Calculated properties

- Al2CoNb in #139, no spin: GGA-PBEsol a-axis length 3.799 Å, lattice constant c 7.908 Å, density ρ 5.989 g/cm^3, avg. NN distance rNN 2.686 Å
- Mg3N6W2 in #139: GGA-PBEsol electronic density of states near the Fermi level (within about 0.4 eV) 0.078 states/eV per atom
- AlCrNi2C in P4/mmm: PET-OMat-S (machine-learned potential) C44 90.23 GPa, VRH Poisson's ratio 0.278, polycrystalline longitudinal elastic wave velocity vl 7.240 km s⁻¹, polycrystalline transverse sound velocity 4.015 km s⁻¹, elastic Debye temperature θD 599.8 K
- BrClH4Hg2N2 in #25, +1.2% biaxial strain in the (001) plane: HSE06 maximum first-shell H–neighbour separation r_max 1.023 Å, (001) out-of-plane strain -1.349 %
- wolframite-type MgO4W in #13, +1% biaxial strain in the (001) plane, other dimensions held: r2SCAN+rVV10 (remark: doubtful) mh* (harmonic average over directions) 2.508 m₀
- Hg6STe5 in P3m1: LDA formation energy -0.2 eV per atom
- CuInO3Pb2S in #129: vdW-DF-cx calculated VBM–CBM gap 0.3 eV
- AsSe5Zr4 in #12: r²SCAN electronic density of states near the Fermi level (within about 0.2 eV) 0.394 states/eV per atom
- LaPSeSr in #160: GGA-PBEsol C13 39.02 GPa, C33 89.73 GPa, C44 43.53 GPa, VRH Poisson's ratio 0.244, polycrystalline longitudinal elastic wave velocity vl 4.628 km s⁻¹, polycrystalline transverse sound velocity 2.693 km s⁻¹
- TiRuO3 in R3c: r²SCAN effective mass of electrons 1.44 m₀
- Pt2CoNiAl4 in P4mm: GGA-PBEsol cell volume per atom 13 Å³ per atom
- CdMg4Se2Te3 in #12, at 1.5 GPa: HSEsol calculated minimum direct band gap 1.274 eV
- Ca3SeTe2 in #164: SevenNet-0 (machine-learned potential) C44 24.20 GPa, VRH Poisson's ratio 0.285, polycrystalline longitudinal elastic wave velocity vl 4.136 km s⁻¹, polycrystalline transverse sound velocity 2.268 km s⁻¹, elastic Debye temperature θD 240.2 K
- Zr3Mo5 in Im-3m: r2SCAN+rVV10 cell volume per atom 18 Å³ per atom
- In4AlN3As2 in Cm, -1% uniaxial strain along [010]: GGA-PBEsol cell volume per atom 18 Å³ per atom
- Au3PSe4 in #121: GGA-PBEsol (remark: without LO-TO splitting) highest phonon wavenumber at q = 0 (without LO–TO splitting) 314 cm^-1
- Zr6GaAl in P-6m2: HSE06 (remark: doubtful: it includes the strain energy of another functional's geometry) formation energy -0.3 eV per atom
- Al6GaN8Sc in #156: PET-MAD-S 1.6 (machine-learned potential) C44 67.31 GPa, VRH Poisson's ratio 0.284, polycrystalline longitudinal elastic wave velocity vl 9.238 km s⁻¹, polycrystalline transverse sound velocity 5.073 km s⁻¹, elastic Debye temperature θD 756.8 K
- OSiZn3 in #74: HSE06 calculated VBM–CBM gap 0.0 eV
- F6LiNaV in #149: OFR2 cell volume per atom 11 Å³ per atom
- YCo2NiGa4 in R-3m: MACE-MPA-0 (machine-learned potential) C44 53.18 GPa, VRH Poisson's ratio 0.283, polycrystalline longitudinal elastic wave velocity vl 4.857 km s⁻¹, polycrystalline transverse sound velocity 2.672 km s⁻¹, elastic Debye temperature θD 357.7 K
- Y3ZrRh4 in P4/mmm, +2% biaxial strain in the (001) plane, other dimensions held: r²SCAN average of the two in-plane principal stresses (tension taken as positive) 5.386 GPa
- La2NiPtGa4Al8 in I4/mmm: PET-OMat-S (machine-learned potential) bulk modulus 84 GPa
- Al3Cd2VZn in #12: GGA-PBEsol (remark: without LO-TO splitting) highest phonon wavenumber at q = 0 (without LO–TO splitting) 384 cm^-1